When the complex formed by a vacancy on the gallium sublattice and a tin dopant on a gallium site (VGa–SnGa) in wurtzite gallium(III) nitride (charge 0, spin 1, about Cs symmetry, nucleus: Ga with 4 N at 1.93 to 1.95 Å, 1.93 Å from the atom with the most spin, mean of 2 alike) is calculated with hybrid DFT (HSE06) (remark: the isotropic part lacks core polarization), the isotropic ⁶⁹Ga hyperfine coupling a is -52.6 MHz and the axial ⁶⁹Ga hyperfine coupling b (A∥ = a + 2b) is 0.53 MHz. When an O vacancy with 2 N in place of 2 O beside it near the interface of amorphous HfO2 on amorphous Al2O3 (at a depth of 0.1 Å in amorphous Al2O3 from interface 1) is calculated with hybrid DFT (HSE06) (remark: one site in one model), the net spin moment (charge state 0) is 0.00 μB.